Relaxed structures from a DFT study of Hf on Si's site at the 90° Shockley partial in Si (Fd-3m)

They can include metastable forms and reference structures, such as a clean host or a free molecule. Learned potentials proposed many of the starting structures, and made any amorphous part.

The defect in the dipole's cell (HfSi575, charge -1, net moment 1 μB), relaxed in r2SCAN:
576
Lattice="18.8602 -18.9094 0.0129 21.0645 18.9094 -0.0214 0 0 15.3992" pbc="T T T"
Si 19.643 -16.154 0.023
Si 21.83 -15.355 0.023
Si 15.078 -12.992 0.016
Si 21.735 -13 0.016
Si 17.297 -12.201 0.018
Si 23.917 -12.176 0.014
Si 10.548 -9.875 0.015
Si 17.262 -9.836 0.014
Si 23.883 -9.84 0.01
Si 19.485 -9.054 0.013
Si 19.511 -6.693 0.013
Si 28.298 -6.027 0.019
Si 8.256 -5.89 0.012
Si 15.066 -5.895 0.007
Si 21.736 -5.907 0.011
Si 28.313 -3.719 0.037
Si 34.783 -3.6 0.006
Si 8.182 -3.516 0.002
Si 15.163 -3.529 0.007
Si 21.835 -3.549 0.012
Si 3.677 -2.763 0.023
Si 17.436 -2.753 0.008
Si 24.062 -2.762 0.008
Si 30.433 -2.779 0.028
Si 17.734 -0.403 0.016
Si 24.385 -0.417 -0.001
Si 36.651 -0.4 0.008
Si 1.091 0.394 0.038
Si 19.974 0.398 0.002
Si 34.409 0.372 0.026
Si 27.044 2.625 -0.003
Si 20.264 2.747 0.01
Si 34.023 2.727 0.018
Si 7.343 2.788 0.005
Si 13.746 2.897 0.019
Si 29.383 3.355 0.043
Si 22.518 3.535 0.014
Si 15.953 3.614 0.009
Si 36.234 3.552 0.003
Si 29.376 5.771 0.009
Si 22.623 5.894 0.008
Si 16.013 5.951 0.009
Si 31.614 6.632 0.001
Si 18.226 6.716 0.005
Si 24.872 6.66 0.013
Si 24.896 9.03 0.006
Si 11.639 9.068 -0.012
Si 18.243 9.063 0.005
Si 27.132 9.813 0.014
Si 13.835 9.857 0.02
Si 20.453 9.85 0
Si 13.799 12.199 0.044
Si 20.415 12.206 -0.001
Si 27.102 12.191 0.002
Si 15.999 12.97 -0.002
Si 22.627 12.99 -0.002
Si 22.533 15.35 -0.002
Si 18.086 16.148 0
Si 3.354 -0.402 0.086
Si 7.631 0.425 0.075
Si 13.346 0.615 0.266
Si 11.135 0.617 1.26
Si 11.716 -3.427 1.809
Si 10.58 2.869 1.763
Si 16.33 -16.142 1.946
Si 18.529 -15.346 1.949
Si 18.425 -12.99 1.942
Si 25.026 -12.962 1.925
Si 13.921 -12.232 1.941
Si 20.629 -12.204 1.94
Si 20.589 -9.85 1.936
Si 13.904 -9.849 1.932
Si 27.185 -9.818 1.908
Si 9.431 -9.052 1.942
Si 16.139 -9.053 1.942
Si 22.794 -9.058 1.937
Si 29.407 -9.098 1.93
Si 29.387 -6.781 1.938
Si 16.166 -6.68 1.944
Si 22.811 -6.713 1.936
Si 9.432 -6.646 1.931
Si 18.41 -5.903 1.941
Si 25.02 -5.943 1.927
Si 11.683 -5.828 1.871
Si 25.09 -3.603 1.929
Si 18.51 -3.541 1.945
Si 27.288 -2.85 1.937
Si 20.758 -2.753 1.938
Si 33.726 -2.809 1.941
Si 14.052 -2.701 1.911
Si 27.785 -0.555 1.916
Si 33.283 -0.51 1.899
Si 21.012 -0.399 1.938
Si 23.269 0.385 1.906
Si 37.719 0.407 1.923
Si 23.625 2.728 1.929
Si 4.079 2.758 1.938
Si 16.967 2.76 1.938
Si 32.786 3.442 1.931
Si 19.195 3.548 1.936
Si 25.932 3.457 1.925
Si 6.23 3.605 1.909
Si 12.714 3.733 1.923
Si 25.999 5.838 1.925
Si 32.757 5.832 1.924
Si 19.298 5.904 1.93
Si 12.736 6.04 1.93
Si 28.267 6.59 1.946
Si 21.525 6.694 1.929
Si 8.344 6.768 1.864
Si 14.946 6.755 1.932
Si 28.273 8.999 1.932
Si 14.944 9.087 1.936
Si 21.555 9.054 1.927
Si 23.782 9.837 1.927
Si 17.147 9.858 1.927
Si 17.106 12.202 1.925
Si 23.753 12.203 1.925
Si 19.302 12.995 1.923
Si 25.977 13 1.926
Si 19.204 15.346 1.919
Si 21.393 16.142 1.919
Si 21.086 18.503 1.928
Si 31.538 -5.897 1.968
Si 4.832 -3.541 1.951
Si 31.519 -3.521 1.999
Si 7.055 -2.71 1.959
Si 14.526 -0.372 2.011
Si 4.483 0.411 2.007
Si 16.742 0.405 1.964
Si 30.548 2.521 1.959
Si 6.795 -0.343 2.111
Hf 30.544 -0.214 2.093
Si 11.235 -0.343 3.467
Si 26.562 0.291 3.747
Si 9.471 3.684 3.699
Si 26.088 -9.068 3.841
Si 12.775 -9.034 3.849
Si 12.788 -6.635 3.828
Si 28.313 -3.721 3.843
Si 10.656 -2.65 3.757
Si 24.316 -0.418 3.822
Si 36.659 -0.397 3.843
Si 34.404 0.374 3.764
Si 34.026 2.727 3.837
Si 13.688 2.785 3.829
Si 22.525 3.536 3.849
Si 36.237 3.549 3.848
Si 22.631 5.899 3.849
Si 9.453 6.009 3.766
Si 24.883 6.668 3.841
Si 18.233 9.044 3.848
Si 24.912 9.046 3.845
Si 27.153 9.844 3.845
Si 20.408 12.195 3.847
Si 27.145 12.239 3.844
Si 22.617 12.981 3.848
Si 22.516 15.339 3.844
Si 18.104 16.153 3.844
Si 19.652 -16.147 3.875
Si 21.837 -15.345 3.875
Si 15.082 -12.997 3.863
Si 21.737 -12.994 3.866
Si 17.3 -12.205 3.867
Si 23.929 -12.196 3.86
Si 10.547 -9.881 3.864
Si 23.889 -9.853 3.858
Si 17.266 -9.843 3.863
Si 19.488 -9.058 3.862
Si 19.514 -6.699 3.861
Si 26.086 -6.741 3.852
Si 28.302 -6.029 3.858
Si 15.049 -5.87 3.867
Si 21.736 -5.908 3.86
Si 8.319 -5.81 3.864
Si 21.836 -3.553 3.859
Si 34.802 -3.594 3.867
Si 15.121 -3.493 3.874
Si 8.307 -3.394 3.857
Si 3.653 -2.771 3.867
Si 24.06 -2.77 3.852
Si 17.412 -2.741 3.872
Si 3.336 -0.409 3.875
Si 17.704 -0.39 3.932
Si 1.105 0.402 3.855
Si 13.432 0.426 3.905
Si 19.967 0.399 3.889
Si 27.031 2.628 3.857
Si 20.271 2.749 3.86
Si 7.299 2.891 3.86
Si 29.394 3.311 3.893
Si 15.903 3.56 3.858
Si 29.379 5.744 3.882
Si 15.992 5.915 3.854
Si 31.612 6.624 3.85
Si 18.209 6.693 3.853
Si 11.646 6.774 3.853
Si 11.639 9.093 3.858
Si 20.444 9.838 3.851
Si 13.839 9.869 3.851
Si 13.807 12.209 3.856
Si 16.007 12.976 3.854
Si 30.415 -2.747 3.973
Si 7.707 0.6 4.127
Si 29.761 -0.486 4.596
Si 9.909 0.607 5.129
Si 27.612 -0.621 5.608
Si 10.449 2.852 5.631
Si 11.705 -3.436 5.743
Si 33.454 -0.41 5.727
Si 8.359 6.75 5.716
Si 16.32 -16.147 5.799
Si 18.523 -15.352 5.802
Si 18.422 -12.994 5.795
Si 25.026 -12.946 5.799
Si 13.946 -12.205 5.786
Si 20.628 -12.207 5.793
Si 20.587 -9.852 5.79
Si 13.915 -9.83 5.773
Si 27.195 -9.827 5.76
Si 9.428 -9.055 5.787
Si 22.793 -9.063 5.783
Si 29.4 -9.06 5.791
Si 16.149 -9.046 5.785
Si 9.43 -6.653 5.786
Si 16.176 -6.679 5.782
Si 22.807 -6.718 5.786
Si 29.394 -6.737 5.797
Si 25.015 -5.951 5.779
Si 18.418 -5.904 5.785
Si 31.584 -5.95 5.804
Si 11.676 -5.834 5.766
Si 4.816 -3.559 5.782
Si 25.075 -3.619 5.782
Si 31.565 -3.616 5.823
Si 18.523 -3.545 5.785
Si 27.284 -2.914 5.769
Si 20.772 -2.751 5.785
Si 33.71 -2.775 5.776
Si 7.024 -2.714 5.773
Si 14.013 -2.694 5.823
Si 21.058 -0.401 5.791
Si 4.321 0.404 5.828
Si 23.298 0.393 5.762
Si 37.754 0.408 5.756
Si 23.614 2.741 5.774
Si 4.084 2.77 5.787
Si 16.954 2.756 5.788
Si 19.191 3.541 5.782
Si 25.901 3.492 5.753
Si 32.873 3.508 5.786
Si 6.24 3.628 5.804
Si 12.662 3.586 5.756
Si 12.706 5.931 5.762
Si 19.296 5.901 5.778
Si 25.985 5.864 5.768
Si 32.79 5.88 5.774
Si 28.244 6.63 5.77
Si 14.912 6.716 5.772
Si 21.527 6.684 5.776
Si 21.554 9.045 5.774
Si 28.262 9.023 5.77
Si 14.926 9.062 5.772
Si 17.14 9.827 5.772
Si 23.783 9.823 5.772
Si 17.11 12.168 5.765
Si 23.748 12.19 5.769
Si 19.301 12.988 5.771
Si 25.97 12.985 5.767
Si 19.212 15.344 5.767
Si 21.403 16.143 5.773
Si 21.139 18.511 5.774
Si 6.529 -0.377 5.886
Si 16.585 0.413 5.858
Si 30.653 2.665 5.865
Si 14.263 -0.333 5.954
Si 31.257 0.358 6.147
Si 9.812 -0.374 7.314
Si 10.403 -2.683 7.6
Si 26.689 0.335 7.583
Si 34.513 0.366 7.647
Si 9.467 3.675 7.59
Si 9.443 5.998 7.642
Si 19.654 -16.149 7.727
Si 21.839 -15.348 7.725
Si 15.076 -12.995 7.717
Si 21.744 -12.991 7.718
Si 17.297 -12.201 7.72
Si 23.927 -12.162 7.715
Si 10.548 -9.869 7.715
Si 17.262 -9.836 7.716
Si 23.899 -9.82 7.71
Si 12.783 -9.053 7.699
Si 19.486 -9.051 7.714
Si 26.106 -9.038 7.686
Si 12.811 -6.667 7.677
Si 19.513 -6.691 7.715
Si 26.124 -6.699 7.701
Si 8.255 -5.889 7.71
Si 15.066 -5.894 7.709
Si 21.74 -5.902 7.712
Si 28.337 -5.932 7.72
Si 28.384 -3.589 7.723
Si 34.805 -3.625 7.68
Si 8.181 -3.515 7.701
Si 15.165 -3.527 7.709
Si 21.843 -3.544 7.714
Si 3.679 -2.765 7.724
Si 17.438 -2.751 7.711
Si 24.076 -2.756 7.704
Si 17.747 -0.401 7.722
Si 24.4 -0.408 7.658
Si 36.729 -0.406 7.684
Si 19.995 0.397 7.71
Si 20.269 2.748 7.709
Si 27.02 2.688 7.668
Si 34.026 2.706 7.716
Si 7.343 2.788 7.705
Si 13.747 2.895 7.718
Si 29.335 3.436 7.706
Si 22.525 3.532 7.705
Si 36.234 3.55 7.711
Si 15.953 3.619 7.706
Si 29.36 5.827 7.699
Si 22.624 5.892 7.704
Si 16.012 5.958 7.701
Si 31.611 6.639 7.694
Si 11.647 6.743 7.681
Si 18.226 6.716 7.703
Si 24.874 6.655 7.701
Si 24.895 9.027 7.7
Si 11.642 9.065 7.685
Si 18.243 9.063 7.702
Si 13.844 9.84 7.702
Si 20.455 9.848 7.699
Si 27.13 9.813 7.699
Si 13.818 12.174 7.714
Si 20.416 12.203 7.697
Si 27.1 12.192 7.696
Si 16.015 12.95 7.684
Si 22.629 12.987 7.698
Si 22.534 15.346 7.698
Si 18.104 16.137 7.69
Si 30.598 -2.844 7.808
Si 3.366 -0.403 7.794
Si 1.112 0.398 7.754
Si 7.628 0.424 7.777
Si 13.346 0.614 7.966
Si 31.175 -0.611 8.303
Si 11.134 0.616 8.958
Si 33.334 -0.601 9.413
Si 11.716 -3.424 9.508
Si 10.581 2.868 9.462
Si 16.334 -16.146 9.647
Si 18.533 -15.345 9.65
Si 18.428 -12.988 9.642
Si 25.027 -12.963 9.625
Si 13.899 -12.255 9.639
Si 20.634 -12.198 9.64
Si 13.892 -9.862 9.631
Si 20.598 -9.841 9.636
Si 27.185 -9.822 9.607
Si 16.131 -9.061 9.641
Si 29.402 -9.098 9.622
Si 9.43 -9.044 9.64
Si 22.805 -9.042 9.636
Si 29.393 -6.78 9.628
Si 16.163 -6.684 9.644
Si 22.83 -6.691 9.634
Si 9.432 -6.64 9.63
Si 18.409 -5.904 9.641
Si 25.045 -5.908 9.625
Si 11.683 -5.824 9.571
Si 25.134 -3.556 9.629
Si 18.515 -3.539 9.646
Si 33.748 -2.895 9.627
Si 27.352 -2.787 9.649
Si 14.052 -2.698 9.611
Si 20.767 -2.75 9.639
Si 21.058 -0.399 9.642
Si 27.572 -0.427 9.596
Si 23.341 0.384 9.616
Si 37.72 0.403 9.631
Si 23.628 2.735 9.629
Si 4.082 2.756 9.64
Si 16.97 2.766 9.636
Si 32.739 3.384 9.625
Si 19.2 3.549 9.636
Si 25.923 3.475 9.628
Si 6.231 3.604 9.609
Si 12.715 3.731 9.621
Si 32.723 5.8 9.618
Si 19.299 5.905 9.63
Si 25.993 5.854 9.626
Si 12.737 6.038 9.627
Si 28.251 6.632 9.64
Si 21.528 6.691 9.629
Si 8.343 6.765 9.563
Si 14.948 6.754 9.629
Si 28.264 9.027 9.628
Si 14.946 9.084 9.633
Si 21.554 9.052 9.628
Si 23.784 9.831 9.626
Si 17.149 9.855 9.628
Si 17.108 12.197 9.626
Si 23.752 12.199 9.626
Si 19.303 12.99 9.624
Si 25.977 12.996 9.626
Si 19.203 15.34 9.62
Si 21.392 16.139 9.621
Si 21.089 18.5 9.636
Si 31.591 -6.03 9.685
Si 31.584 -3.716 9.718
Si 4.831 -3.545 9.653
Si 7.053 -2.712 9.66
Si 14.529 -0.37 9.711
Si 4.484 0.409 9.716
Si 16.746 0.41 9.664
Si 30.38 2.667 9.684
Si 6.795 -0.344 9.816
Si 29.77 0.37 9.823
Si 11.234 -0.342 11.165
Si 34.276 0.337 11.427
Si 9.471 3.68 11.398
Si 26.087 -9.069 11.538
Si 12.776 -9.03 11.547
Si 26.086 -6.741 11.55
Si 12.789 -6.631 11.526
Si 28.299 -6.034 11.546
Si 10.655 -2.649 11.456
Si 36.579 -0.411 11.503
Si 33.994 2.705 11.529
Si 13.688 2.786 11.528
Si 36.217 3.532 11.537
Si 9.452 6.004 11.464
Si 11.645 6.769 11.548
Si 24.912 9.045 11.55
Si 27.144 12.241 11.548
Si 22.616 12.979 11.55
Si 22.513 15.337 11.547
Si 18.099 16.147 11.546
Si 19.652 -16.15 11.575
Si 21.836 -15.346 11.574
Si 15.068 -13.011 11.559
Si 21.736 -12.995 11.565
Si 17.291 -12.213 11.563
Si 23.927 -12.196 11.559
Si 10.548 -9.871 11.561
Si 23.889 -9.853 11.557
Si 17.263 -9.848 11.561
Si 19.487 -9.059 11.56
Si 19.519 -6.698 11.559
Si 15.05 -5.868 11.566
Si 21.743 -5.901 11.558
Si 8.319 -5.81 11.565
Si 28.326 -3.724 11.558
Si 34.803 -3.606 11.585
Si 15.122 -3.491 11.572
Si 21.85 -3.544 11.558
Si 8.307 -3.394 11.557
Si 30.478 -2.888 11.628
Si 3.65 -2.774 11.569
Si 24.079 -2.754 11.555
Si 17.413 -2.738 11.57
Si 3.328 -0.413 11.582
Si 17.715 -0.387 11.627
Si 24.366 -0.404 11.578
Si 26.626 0.346 11.596
Si 1.091 0.398 11.568
Si 13.431 0.428 11.603
Si 19.986 0.399 11.584
Si 20.276 2.75 11.561
Si 27.006 2.691 11.592
Si 7.299 2.888 11.56
Si 29.326 3.449 11.634
Si 22.533 3.534 11.557
Si 15.903 3.565 11.558
Si 29.357 5.835 11.591
Si 15.991 5.92 11.557
Si 22.633 5.898 11.553
Si 31.613 6.637 11.55
Si 18.209 6.695 11.554
Si 24.884 6.666 11.553
Si 18.231 9.047 11.553
Si 11.638 9.086 11.551
Si 13.85 9.828 11.571
Si 20.443 9.838 11.553
Si 27.151 9.847 11.554
Si 13.828 12.151 11.595
Si 20.405 12.195 11.552
Si 16.01 12.962 11.562
Si 7.71 0.598 11.829
Si 29.98 -0.615 11.92
Si 9.912 0.607 12.83
Si 10.45 2.852 13.331
Si 11.706 -3.436 13.441
Si 27.855 -0.635 13.437
Si 37.665 0.392 13.45
Si 8.357 6.743 13.413
Si 16.304 -16.153 13.49
Si 18.512 -15.359 13.495
Si 18.416 -12.999 13.492
Si 25.024 -12.95 13.497
Si 13.946 -12.203 13.483
Si 20.623 -12.21 13.49
Si 20.586 -9.853 13.487
Si 13.916 -9.829 13.471
Si 27.19 -9.835 13.456
Si 9.429 -9.054 13.489
Si 22.793 -9.06 13.48
Si 29.398 -9.075 13.482
Si 16.15 -9.046 13.483
Si 29.386 -6.757 13.487
Si 9.431 -6.652 13.486
Si 16.177 -6.679 13.479
Si 22.812 -6.712 13.483
Si 31.578 -5.974 13.522
Si 18.42 -5.903 13.482
Si 25.021 -5.937 13.475
Si 11.677 -5.833 13.465
Si 4.816 -3.56 13.484
Si 25.091 -3.596 13.482
Si 18.525 -3.544 13.48
Si 27.312 -2.913 13.488
Si 20.773 -2.751 13.482
Si 33.683 -2.791 13.491
Si 7.024 -2.715 13.474
Si 14.012 -2.693 13.521
Si 21.062 -0.401 13.495
Si 33.432 -0.432 13.465
Si 4.322 0.402 13.527
Si 16.582 0.414 13.55
Si 23.303 0.394 13.494
Si 31.257 0.406 13.519
Si 23.615 2.742 13.491
Si 30.639 2.701 13.505
Si 4.082 2.767 13.486
Si 16.954 2.757 13.486
Si 19.191 3.542 13.481
Si 25.9 3.495 13.51
Si 32.868 3.517 13.479
Si 6.239 3.625 13.503
Si 12.662 3.587 13.456
Si 12.705 5.932 13.462
Si 19.296 5.901 13.479
Si 25.984 5.867 13.489
Si 32.79 5.887 13.473
Si 28.24 6.642 13.508
Si 14.913 6.71 13.484
Si 21.526 6.685 13.478
Si 21.554 9.046 13.476
Si 28.261 9.032 13.486
Si 14.928 9.053 13.497
Si 17.137 9.83 13.48
Si 23.782 9.824 13.475
Si 17.104 12.175 13.482
Si 23.748 12.191 13.471
Si 19.295 12.993 13.477
Si 25.97 12.984 13.472
Si 19.203 15.351 13.477
Si 21.395 16.144 13.475
Si 21.082 18.507 13.469
Si 31.541 -3.645 13.552
Si 6.53 -0.379 13.586
Si 14.261 -0.331 13.649
Si 29.781 -0.519 15.045
Si 9.815 -0.375 15.015
Si 10.404 -2.684 15.3
Si 9.467 3.676 15.29
Si 9.443 6 15.342
Si 12.784 -9.055 15.398
Si 26.086 -9.068 15.383
Si 12.81 -6.669 15.376
Si 26.085 -6.741 15.398
Si 26.683 0.262 15.385
Si 11.647 6.745 15.382
